DFT results

crystal, system, theory, remark, quadrupole coupling C_Q of ⁷¹Ga [MHz]
glassy InGaZnO4, "Ga atom (bonded to 4 O; 3.32 Å from the defect) at an O vacancy holding two H (charge +2; as one H on metal and a hydroxyl; the missing O was bonded to 3 In and 1 Zn; nearest metals In at 1.8 Å, Zn at 2.0 Å, In at 2.4 Å, In at 2.6 Å and Ga at 3.5 Å)", LAK on r²SCAN geometries, "such values missed their lab check; a learned potential made the glass; includes a lasting rearrangement of the glass; the sign means little, as η is near 1", -15.0